First-principles data

Crystal & Case & Theory & Remark & Result \\
\hline
Q³ α-cristobalite SiO$_2$(101) surface (4.9 SiOH nm⁻²) & gain peak (mostly the antisymmetric C-H stretch of CH3 bonded to N; the higher in wavenumber of 2 such) in the infrared difference spectrum (after less before, reacting groups only, field normal to the surface, 20 cm-1 line width) of the step O-H* + HfCp(NMe2)3 → O-Hf(C5H5)(NMe2)2* + HNMe2, computational cell 1.6 nm² in area & r²SCAN+rVV10 & such values missed their lab check in r2SCAN+rVV10; the product may have lower forms & harmonic vibrational wavenumber ν̃ 3109 cm⁻¹ \\
clean Si(001)-(2×1) surface & band of the rock of GeH3 bonded to Ge (2 modes per cell) at the reacting site after the step GeH4(g) → GeH3* + H* (at neighbouring atoms of two dimers in one row (bare Ge and bare Ge)), computational cell 2.4 nm² in area & PBEsol & the product may have lower forms & harmonic vibrational frequency (intensity-weighted average) 442 cm⁻¹ \\
m-HfO$_2$ & defect pair of Si at the Hf position and Sn at the Hf position, charge 0, C1 symmetry, local vibrational mode: the 3rd highest of 3 & HSE06 at r²SCAN's lattice & its lab check passed, but had no case like this; may lie within the host's longitudinal optical band & ω$_{harm}$ 858 cm⁻¹ \\